- bare (0001) surface of α-Al2O3, surface Al atom (bonded to 3 O, and to N of the adsorbate; 0.3 Å above the adsorbate-free surface's top heavy atom; one of 2 alike) beside intact adsorbed SiH(NMe2)3, coverage 0.73 per nm²: r²SCAN on r²SCAN+rVV10 geometries Bader charge of Al (ground state) 2.46 e, Bader charge of Al (with the core hole, counting its charge) 2.92 e, range of the initial-state Al 2p3/2 shifts over the like atoms (highest less lowest) 0.11 eV
- added Al atom in a-CaMgSi2O6, charge 0, mean over cells' lowest sites: r2SCAN (remark: a learned potential made the glass; charge or spin leaves the guest in some cells) Bader charge of Al 2.58 e, net spin moment 1 μB
- adsorbate-free Al (111) facet, surface Al atom (bonded to 9 Al, and to Mo of the adsorbate; 0.1 Å below the adsorbate-free surface's top heavy atom) beside the adsorbed product of the step MoO2Cl2 → MoO2Cl* + Cl*, coverage 0.91 per nm²: r²SCAN on r²SCAN+rVV10 geometries (remark: not fully relaxed in its magnetic state; the product may have lower forms) Bader charge of Al (ground state) 0.49 e, Bader charge of Al (with the core hole, counting its charge) -1.25 e
- wurtzite AlN (P63mc), interstitial C, charge +2: r2SCAN Bader charge of Al (one atom 3.3 Å from the defect's centre) 2.40 e, Bader charge of N (one atom 4.1 Å from the defect's centre) -2.44 e